Pb2CdSnSe4 (R3m), (11-20) surface, 6.3 Å film
functional: DFT-PBEsol
electron affinity: 4.44 eV

Co₂TlSe₂ (I4/mmm), (101) surface, 10.9 Å thick film
functional: DFT-PBEsol
density of states within about 0.2 eV of the Fermi level: 0.858 states/eV per atom
largest spin moment on one atom: 0.000 μB

HgZn7SeTe7 (Pm)
functional: DFT-HSE06
calculated widest gap near the Fermi level: 1.442 eV
calculated gap between filled and empty levels: 1.442 eV

Ca₄Zn₃Cu₃Al₂ (Pm)
functional: DFT (LDA)
remark: doubtful: it includes the strain energy of another functional's geometry
energy of mixing from Ca2Zn3Al and Ca2Cu3Al in the P63/mmc structure: -2.013 meV/atom

Np₂AsP (P4/mmm)
functional: OFR2
remark: doubtful: it includes the strain energy of another functional's geometry
energy of mixing from NpAs and NpP in the Pm-3m structure: 13.85 meV/atom

BaZrPd₂Sb₂ (P3̄m1), (112̄0) surface, 9.1 Å thick film
functional: DFT (LDA)
remark: doubtful: it includes the strain energy of another functional's geometry
surface energy: 1.04 J/m2

BaIr₂O₆ (P3̄1m)
functional: TM
density of states within about 0.4 eV of the Fermi level: 0.555 states/eV per atom

Bi₂STeCl₂ (P3m1), oxygen on the chlorine site (site 1 of 2), substituted fraction x = 1/8
functional: SevenNet-l3i5+D3(BJ) (machine-learned potential)
substitution energy: 0.25 eV

Hf2PtGa2 (C2/m), Y substituting for Hf (10-fold site), 1 in 12
functional: SOGGA11
remark: doubtful: it includes the strain energy of another functional's geometry
substitution energy: -0.23 eV

beta-LiSn (I4₁/amd), neutral missing tin atom (site 1 of 2), Li-rich case, periodic cell with 24 atoms
functional: DFT-PBEsol
defect formation energy: 0.34 eV

KTlS (P2₁/m), (100) surface, 16.7 Å thick film
functional: DFT-HSE06
ionization energy: 3.73 eV

Al₃AsSb₂ (P6₃mc)
functional: DFT (LDA)
volume: 26.3 Å³/atom

V₁₅Co (Cmmm), neutral missing vanadium atom (site 4 of 7), Co-rich case, periodic cell with 32 atoms
functional: DFT (LDA)
remark: doubtful: it includes the strain energy of another functional's geometry
defect formation energy: 3.26 eV

MgCd₂Zn₃Se₆ (Cm), neutral interstitial oxygen atom, pure-element reservoirs, 36-atom supercell
functional: DFT-PBEsol
defect formation energy: -0.42 eV

RuRh, (10-11) film, about 9 Å thick ({20-21} on the underlying hexagonal axes), with Pt for the outermost Rh
functional: HISS
density of states within about 0.2 eV of the Fermi level: 0.782 states/eV per atom

PrTlTe₂ (R3̄m)
functional: DFT-HSE06
calculated band gap: 0.00 eV